Computed values

When an O atom (bonded to 1 Ga and 2 Zn at 1.83 to 1.96 Å) (the lower in coupling of 2 such) in a-Ga-Zn-O (cation ratio Ga:Zn = 1:2) (defect-free, melt-quenched sample 7) is calculated with LAK on r2SCAN geometries (remark: such values missed their lab check; a learned potential made the glass; the sign means little, as η is near 1), the ¹⁷O NMR quadrupolar coupling parameter C_Q is -3.55 MHz.